Simulation summary

Calculations on Si(nPr)(OMe)3 adsorbed on Ru(0001), with a full layer of H in fcc hollows (coverage 0.63 per nm², intact) with r²SCAN+rVV10 yield a shortest non-bonded adsorbate O to surface Ru distance of 3.23 Å and a largest change in Si–O bond distance upon adsorption of 0.010 Å.